C2N2O (space group Cmce) was studied in HSE06+D3, where its calculated band-gap energy equals 6.54 eV.

Within TASK, α-N (space group Pa-3) (remark: doubtful) is found to have a hole effective mass (harmonic mean over directions) of 9.330 m0.